Computed values

Sn4SiS6 (Cc) | r²SCAN+rVV10 shifted to the HSE06 gap | refractive index extrapolated to infinite wavelength: 2.83 | high-frequency dielectric constant: 8.01 | index of refraction at 589 nm: 3.41 | birefringence in the long-wavelength limit: 0.254 | birefringence (λ = 589 nm): 0.702 | direct optical absorption onset E_onset at 1 μm⁻¹: 1.98 eV
Cs₃PaSe₆Sr₂ (C2/m) | r²SCAN+rVV10 shifted to the HSE06 gap | refractive index extrapolated to infinite wavelength: 2.14 | high-frequency dielectric constant: 4.59 | index of refraction at 589 nm: 2.26 | birefringence in the long-wavelength limit: 0.025 | birefringence (λ = 589 nm): 0.038 | V-number: 11
CeNa₂O₃ (C2/m) | r²SCAN shifted to the HSE06 gap | refractive index extrapolated to infinite wavelength: 1.87 | high-frequency dielectric constant: 3.49 | index of refraction at 589 nm: 1.91 | birefringence in the long-wavelength limit: 0.120 | birefringence (λ = 589 nm): 0.135 | V-number: 26
FH₂O₂Sm (P2₁/m) | r²SCAN shifted to the HSE06 gap | refractive index extrapolated to infinite wavelength: 1.67 | high-frequency dielectric constant: 2.80 | index of refraction at 589 nm: 1.69 | birefringence in the long-wavelength limit: 0.009 | birefringence (λ = 589 nm): 0.011 | V-number: 68